First-principles data

When InPo (Pm-3m) is calculated with r2SCAN+rVV10, the total magnetic moment per atom is 0.0 μ_B/atom.

We ran r²SCAN on BeAs2 (C2/c) and found that its total magnetic moment per atom is 0.0 μ_B/atom.

We ran r²SCAN on TaWB2 (Amm2) and found that its total magnetic moment per atom is 0.0 μ_B/atom.

When GeSb4Se4 (P-3m1) is calculated with r2SCAN+rVV10, the total magnetic moment per atom is 0.0 μ_B/atom.

We ran r²SCAN on CaB2O4 (P21/c) and found that its total magnetic moment per atom is 0.0 μ_B/atom.

When Ag2AuCrS4 (Pbam) is calculated with r²SCAN, the total magnetic moment per atom is 0.0 μ_B/atom.

When CaCuZnAl3 (P-6m2) is calculated with r²SCAN, the total magnetic moment per atom is 0.0 μ_B/atom.

We ran r2SCAN+rVV10 on Ag3SnGe3SiP6 (I222) and found that its total magnetic moment per atom is 0.0 μ_B/atom.

When ZnInVO4F2 (Pna21) is calculated with r²SCAN, the total magnetic moment per atom is 0.0 μ_B/atom.

We ran r²SCAN on Ge2W3O13 (P1) and found that its total magnetic moment per atom is 0.0 μ_B/atom.

We ran r2SCAN+D4 on Ge4S5 (Cmcm) and found that its total magnetic moment per atom is 0.0 μ_B/atom.

We ran r2SCAN+rVV10 on WSeS (P-6) and found that its total magnetic moment per atom is 0.0 μ_B/atom.

When Li12MgZn12In4Ge16 (I-43m) is calculated with r²SCAN, the total magnetic moment per atom is 0.0 μ_B/atom.

When Zn3MnO4 (P3m1) is calculated with r2SCAN+U, the total magnetic moment per atom is 0.0 μ_B/atom.

When Re4Ge2Si5 (P-4c2) is calculated with r²SCAN, the total magnetic moment per atom is 0.0 μ_B/atom.

When NaLaMn2As2O (P4/nmm) is calculated with r²SCAN, the total magnetic moment per atom is 0.0 μ_B/atom.

We ran r²SCAN on MnFeB3 (Cmcm) and found that its total magnetic moment per atom is 0.0 μ_B/atom.

When Cs6O (I4/mmm) is calculated with r²SCAN (remark: the magnetic order is undecided), the total magnetic moment per atom is 0.1 μ_B/atom.

When Sr2AuSi3 (Fddd) is calculated with r²SCAN, the total magnetic moment per atom is 0.0 μ_B/atom.

We ran r²SCAN on Ca2FeH6 (Fm-3m) and found that its total magnetic moment per atom is 0.0 μ_B/atom.

We ran r²SCAN on Zr7MnCo12ZnInSn6 (F-43m) (remark: the magnetic order is undecided) and found that its total magnetic moment per atom is 0.0 μ_B/atom.

When Ca2YCu3O6 (C2/m) is calculated with r²SCAN, the total magnetic moment per atom is 0.0 μ_B/atom.

When MgBeNH (R-3m) is calculated with rev-vdW-DF2, the total magnetic moment per atom is 0.0 μ_B/atom.

When Re3CoOs (P21/m) is calculated with r²SCAN (remark: the magnetic order is undecided), the total magnetic moment per atom is 0.1 μ_B/atom.

We ran PBEsol on Ba2Sr3Rh2Pd2Ge4H5F (Imm2) and found that its total magnetic moment per atom is 0.0 μ_B/atom.

We ran r2SCAN+rVV10 on ZnSe2O5 (Pbcn) and found that its total magnetic moment per atom is 0.0 μ_B/atom.

When Pd3CuZn5 (P-31m) is calculated with r²SCAN, the total magnetic moment per atom is 0.0 μ_B/atom.

When Ga3VO7 (R3m) is calculated with r²SCAN, the total magnetic moment per atom is 0.0 μ_B/atom.

When La3YSb4Te4 (Cm) is calculated with r2SCAN+rVV10, the total magnetic moment per atom is 0.0 μ_B/atom.

We ran r²SCAN on monoclinic ZrO2 (P21/c) and found that its total magnetic moment per atom is 0.0 μ_B/atom.

When Sc3Mg10N2 (R-3m) is calculated with r²SCAN, the total magnetic moment per atom is 0.0 μ_B/atom.

We ran r²SCAN on PdPt4S5 (P42/m) and found that its total magnetic moment per atom is 0.0 μ_B/atom.